First-principles data

## GaAlSe3(1 0 0) surface in Cc, no. 9
r²SCAN results
surface formation energy: 0.48 J m-2

## BaAu2Zn3 in C2/m, (101) surface
r²SCAN results
surface formation energy: 0.67 J m-2

## Zr4O in R-3, (11-20) surface
r²SCAN+rVV10 results
surface formation energy: 2.15 J m-2

## Hf3Se in Cmcm, (131) surface
r²SCAN results
surface formation energy: 1.57 J m-2

## Ni6GeSi in P4/mmm, (113) surface, no spin
r²SCAN results
surface formation energy: 2.17 J m-2

## BaPd2Au3(10-10) surface in P6/mmm, no. 191
r²SCAN results
surface formation energy: 1.08 J m-2

## CoPt2(1 1 4) surface in I4_1/amd, no. 141
r²SCAN results
surface formation energy: 1.84 J m-2

## Mo3Mn3C(1 1 1) surface in Fd-3m, no. 227
r²SCAN results
surface formation energy: 2.37 J m-2

## AlGeP(1 0 0) surface in Imm2, no. 44
r²SCAN+rVV10 results
surface formation energy: 1.14 J m-2

## rock-salt TiC in Fm-3m, (100) surface
LDA results
surface formation energy: 2.07 J m-2
experimental value: TiC (Fm-3m): mean surface energy 1.19 J/m² (polycrystal)

## CdSnBiSb(0001) surface in R3m, no. 160
RPBE results
surface formation energy: 0.12 J m-2

## In2SnTe in P-4m2, (101) surface
r²SCAN results
remark: perhaps lowered by a distortion
surface formation energy: 0.44 J m-2

## W7Mo24Pt in Fm-3m, (331) surface
PBEsol results
surface formation energy: 3.35 J m-2

## Rb2MgBr4 in I4/mmm, (112) surface
r²SCAN+rVV10 results
surface formation energy: 0.28 J m-2

## Cu13Si2 in P-1, (11-2) surface
r²SCAN results
surface formation energy: 1.43 J m-2

## Mg3SbN in Pm-3m, (210) surface
r²SCAN results
surface formation energy: 1.11 J m-2

## 2H-AgInO2 in P63/mmc, (21-30) surface
r²SCAN results
surface formation energy: 0.99 J m-2

## Ag16Ga8B8OS31(0 1 1) surface in P1, no. 1
r²SCAN results
surface formation energy: 0.34 J m-2

## KGa3Ge in I4mm, (102) surface
r²SCAN+rVV10 results
surface formation energy: 0.74 J m-2

## Fe5CoAl6 in P2/m, (121) surface
r²SCAN results
surface formation energy: 1.91 J m-2

## LiNdTi2O6(0 1 1) surface in Pmc2_1, no. 26
r²SCAN results
surface formation energy: 1.03 J m-2

## NaLuTi2O6 in Pmc21, (001) surface
r²SCAN results
remark: may be polar
surface formation energy: 1.54 J m-2

## LiSrP(10-11) surface in P6_3/mmc, no. 194
r²SCAN results
surface formation energy: 0.75 J m-2

## Ta5Si3N(21-31) surface in P6_3/mcm, no. 193
PBEsol results
surface formation energy: 2.53 J m-2

## KNF5(1 -1 0) surface in P-1, no. 2
r²SCAN results
remark: perhaps lowered by a distortion
surface formation energy: 0.20 J m-2

## PtSi15B8P8(2 2 -3) surface in C2, no. 5
r²SCAN results
surface formation energy: 1.48 J m-2

## LaScNiP2(10-10) surface in P6_3mc, no. 186, no spin
r²SCAN results
surface formation energy: 1.39 J m-2

## Zn2Fe3CrO8(10-11) surface in R-3m, no. 166
r²SCAN+U results
surface formation energy: 1.60 J m-2

## BaTi(AsO4)2(1 1 -2) surface in C2/m, no. 12
r²SCAN results
surface formation energy: 0.59 J m-2

## Zr2Ga3(1 0 0) surface in Fdd2, no. 43
r²SCAN+rVV10 results
surface formation energy: 1.88 J m-2

## WPt in Fd-3m, (331) surface
r²SCAN results
surface formation energy: 2.36 J m-2

## Ni5B2(1 1 0) surface in C2/c, no. 15, no spin
RPBE results
surface formation energy: 2.13 J m-2